Calculations on CuAgI2 (copper silver iodide) (space group P-4m2) with PBE (remark: doubtful: the cell and its end members may not have kept one structure) yield an excess enthalpy over a mechanical mixture of F-43m CuI and F-43m AgI of 8.576 meV/atom.